crystal	system	theory	remark	result
clean surface of InGaZnO4 in the amorphous phase	C atom (bonded to 3 H and N; one of 6 alike) of intact adsorbed ZrCp(NMe2)3, coverage 0.86 per nm²	r2SCAN ΔSCF on r2SCAN+rVV10 geometries	not checked against measurements; one small patch, and a learned potential made the glass; at best metastable, as a reacted form is lower	C 1s CLS w.r.t. C coordinated to 3 H and 1 N in the free CpZr(NMe2)3 molecule 0.22 eV; initial-state part of the C 1s shift (relative to C bonded to 3 H and N in gaseous ZrCp(NMe2)3) 1.28 eV
polar Pca2₁ phase of ZrO2 with 6.25 cat.% La and H on 3.12% of anion sites	stress-free, one quasi-random Zr30La2O62H2 cell, uniform polarization reversal with oxygen crossing the cation planes, through Pbcm	DFT (LDA)	not checked against measurements	polarization reversal barrier 127.4 meV per formula unit; energy of the polarization-reversed state with respect to the starting state, for a fixed dopant arrangement -0.1 meV per formula unit; ½ΔP on switching, c-axis component 65.4 μC/cm2
clean (110) face of GeO2 in the tetragonal rutile structure	etch step *GeF + HF(g) → *GeF-F + H (on 1 O) (HF splitting its H-F bond; once the site has reacted with 1 HF), 1.07 nm² cell	r2SCAN+rVV10	other bonds change too; sensitive to the slab's thickness	μ⊥(TS) − μ⊥(initial surface) per cell, positive toward the vacuum 0.06 e Å
Ge(111) capped by a monolayer of H, one on each topmost Ge	etch step (*Ge)3GeI + I2(g) → (*Ge)2GeI2 + *GeI (I2 breaking the Ge-Ge back bond), 1.25 nm² cell	rev-vdW-DF2//r2SCAN+rVV10	r2SCAN+rVV10 missed its lab check on barriers; a lower path may exist; other bonds change too	activation barrier relative to the adsorbed state 1.75 eV; TS energy relative to separated reactants 1.31 eV; overall barrier height, max(Ej − Ei) for state j after state i 1.75 eV
β-Si3N4(0001) functionalized with NH2 at 6.0/nm² and NH at 6.0/nm²	band of the antisymmetric N-H stretch of weakly hydrogen-bonded NH2 bonded to Hf and Si (one mode per cell) at the reacting site before the step N-HfCl2(NH2)* + NH3 → N-HfCl(NH2)2* + HCl (earlier: HfCl4 binds at N-H and loses Cl as HCl, then NH3 replaces the grafted group's Cl with NH2, releasing HCl), 1.5 nm² cell	DFT-PBEsol	such values missed their lab check in r2SCAN+rVV10	ν̃_harm 3486 cm⁻¹
reactant complex (RC) for the ligand-exchange reaction ScH2Cl + BH3 → ScH3 + BH2Cl in the gas phase	singlet	ωB97X-D3(BJ)	-	Sc-Cl bond length (bond that breaks during the reaction) 2.28 angstrom; Mayer bond order (MBO) of the Sc–Cl bond cleaved during the reaction 1.07; B-H bond length (bond that breaks during the reaction) 1.26 angstrom; Mayer bond order (MBO) of the B–H bond cleaved during the reaction 0.68; d(Sc–H) for the bond formed by the reaction 2.06 angstrom; Mayer bond order of the new Sc–H bond made by the reaction 0.29
gaseous NiH(SH)Cl2	-	PW6B95-D3(BJ)//ωB97X-D3(BJ)	spin-contaminated; a species has a lower, rearranged form	singlet–triplet energy difference (triplet minus singlet) 0.6 kJ/mol
AlN	beryllium atom occupying an aluminum lattice site, charge 0, spin 1/2, about C3v symmetry	r2SCAN on HSE06 geometries	-	net spin magnetization summed over all Al sites 0.00 electrons; net spin magnetization summed over all Be sites 0.00 electrons; net spin magnetization summed over all N sites 0.99 electrons